DFT results

Q: What does r2SCAN+rVV10 give for Zn2TeO3Br2 in Pccn, #56?
A: The minimum tellurium–oxygen bond distance d_min is 1.88 Å, the minimum zinc–oxygen bond distance d_min is 1.94 Å and the minimum zinc–bromine bond distance d_min is 2.35 Å.